- Mg3Zn3S2Se4 [P3m1]: PET-MAD-S 1.6 (machine-learned potential) lowest optical-branch frequency at the BZ center (negative for an imaginary mode) 33.78 cm^-1
- Pb3Cd2Se5 [R-3m]: PBEsol lowest optical-branch frequency at the BZ center (negative for an imaginary mode) 35.83 cm^-1
- Li2HgSiSSe3 [Cm]: PBEsol lowest optical-branch frequency at the BZ center (negative for an imaginary mode) 40.53 cm^-1
- MgAgScSe3 [Cm]: PBEsol lowest optical-branch frequency at the BZ center (negative for an imaginary mode) 29.63 cm^-1
- Na2TlScCl6 [P4/mmm]: PET-OMAD-S (machine-learned potential) lowest optical-branch frequency at the BZ center (negative for an imaginary mode) -149.8 cm^-1
- Lu3NbO7 [Pnma]: MACE-MPA-0 (machine-learned potential) lowest optical-branch frequency at the BZ center (negative for an imaginary mode) 42.89 cm^-1
- Rb2HCl [P4/mmm]: rVV10 lowest optical-branch frequency at the BZ center (negative for an imaginary mode) 34.96 cm^-1
- MgSc2Rh [P4/mmm]: PBEsol lowest optical-branch frequency at the BZ center (negative for an imaginary mode) 126.6 cm^-1
- K4Na2AsBi [P-6m2]: PET-MAD-S 1.6 (machine-learned potential) lowest optical-branch frequency at the BZ center (negative for an imaginary mode) 43.73 cm^-1
- CoNiCu [P3m1]: EAM (force field) lowest optical-branch frequency at the BZ center (negative for an imaginary mode) 108.1 cm^-1
- NbRhAl5 [P4/mmm]: PBEsol lowest optical-branch frequency at the BZ center (negative for an imaginary mode) 146.5 cm^-1
- SrCdS2O8 [R-3]: PBEsol lowest optical-branch frequency at the BZ center (negative for an imaginary mode) 72.10 cm^-1
- ordered Hf0.2Ti0.8N [I4/mmm]: PET-MAD-S 1.6 (machine-learned potential) lowest optical-branch frequency at the BZ center (negative for an imaginary mode) 98.00 cm^-1
- TaTiV2Pd12 [I4/mmm]: MACE-MPA-0 (machine-learned potential) lowest optical-branch frequency at the BZ center (negative for an imaginary mode) 60.14 cm^-1
- Cs2Sn2O5 [C2/m]: MACE-MPA-0 (machine-learned potential) lowest optical-branch frequency at the BZ center (negative for an imaginary mode) -61.15 cm^-1
- ordered In0.6Al0.4P0.8As0.2 [R3m]: SevenNet-0 (machine-learned potential) lowest optical-branch frequency at the BZ center (negative for an imaginary mode) 33.19 cm^-1
- Sc2Mn3Fe [P6_3/mmc]: PBEsol lowest optical-branch frequency at the BZ center (negative for an imaginary mode) 122.4 cm^-1
- CoCu [P-3m1]: PET-OMat-S (machine-learned potential) lowest optical-branch frequency at the BZ center (negative for an imaginary mode) 68.12 cm^-1
- Mn2Pt3Ni2 [Cm]: MACE-MPA-0 (machine-learned potential) lowest optical-branch frequency at the BZ center (negative for an imaginary mode) 66.11 cm^-1
- ordered RbK0.5Na0.5CuSb [Pm]: PET-OMat-S (machine-learned potential) lowest optical-branch frequency at the BZ center (negative for an imaginary mode) 43.42 cm^-1
- TiCo8 [I4/mmm]: MEAM (force field) lowest optical-branch frequency at the BZ center (negative for an imaginary mode) 138.9 cm^-1
- C10H8N2S [P-1], external pressure of 4.5 GPa: rVV10 lowest optical-branch frequency at the BZ center (negative for an imaginary mode) 80.92 cm^-1
- Rh3Co5 [I-4m2]: PET-OMat-S (machine-learned potential) lowest optical-branch frequency at the BZ center (negative for an imaginary mode) 124.5 cm^-1
- HgBH5 [C2/c]: SevenNet-l3i5 (machine-learned potential) lowest optical-branch frequency at the BZ center (negative for an imaginary mode) -119.2 cm^-1
- MnGeS4 [C2/m]: rVV10 lowest optical-branch frequency at the BZ center (negative for an imaginary mode) 104.1 cm^-1
- Ru3Ni3Ge2Si2 [Cm]: PET-OMat-S (machine-learned potential) lowest optical-branch frequency at the BZ center (negative for an imaginary mode) 72.17 cm^-1
- Co6Cu3AlIn2 [C2/m]: r2SCAN (remark: doubtful) lowest optical-branch frequency at the BZ center (negative for an imaginary mode) 70.66 cm^-1
- EuSrTi2O6 [I-42m]: MACE-MPA-0 (machine-learned potential) lowest optical-branch frequency at the BZ center (negative for an imaginary mode) -41.74 cm^-1
- KInS [Cmcm]: r2SCAN lowest optical-branch frequency at the BZ center (negative for an imaginary mode) 58.42 cm^-1
- Au2Al2C3 [R3m]: PET-OMat-S (machine-learned potential) lowest optical-branch frequency at the BZ center (negative for an imaginary mode) -64.23 cm^-1
- ordered GaTe0.5Se0.5 [P6_3mc]: r2SCAN+D3(BJ) (remark: doubtful) lowest optical-branch frequency at the BZ center (negative for an imaginary mode) 30.59 cm^-1
- CuInGe2O6 [R3]: MACE-MPA-0 (machine-learned potential) lowest optical-branch frequency at the BZ center (negative for an imaginary mode) 86.75 cm^-1